Calculated properties

Compound; Space group; System; Functional; ⁶⁹Ga nuclear quadrupole coupling eQV_zz/h [MHz]; η_EFG; Spin density integrated over the atom's Voronoi cell [electrons]; PAW-sphere p spin population of the atom [electrons]
β-Ga2O3; C2/m; Ca on Ga's site next to a vacancy of Ga, charge -1, spin 1/2, on the Ga site with 4 O at a mean 1.84 Å and the Ga site with 6 O at a mean 2.00 Å, about C1 symmetry, nucleus: Ga with 4 O at 1.83 to 1.85 Å, 3.96 Å from the atom with the most spin; HSE06; 16.7; 0.55; 0.001; 0.001